DFT results

hybrid DFT (HSE06) run on Hf2NbAl (Cmcm, orthorhombic), neutral Nb-on-Hf antisite defect (NbHf), 32-atom supercell, referenced to the pure elements (remark: doubtful: it includes the strain energy of another functional's geometry) finished: formation enthalpy = -0.01 eV
HSE12s run on NbRh8 (I4/mmm, tetragonal), (001) surface plane, 7.6-Å-thick slab finished: calculated band gap Eg = 0.00 eV